DFT results

* Au5Ag2In3 (space group C2/c): DFT (PBEsol) bulk modulus 102 GPa